* Ti7N8 (space group P-43m, cubic): PBEsol magnetic moment 0.0 μ_B/atom